gas-phase oxidative addition MoCp2 + SiH4 → MoH(SiH3)Cp2 by PW6B95-D3(BJ)//ωB97X-D3(BJ) (remark: the same calculation in ωB97M-V missed its lab check on transition metals' reaction enthalpies) => enthalpy change of the reaction at 298 K -146.1 kJ mol⁻¹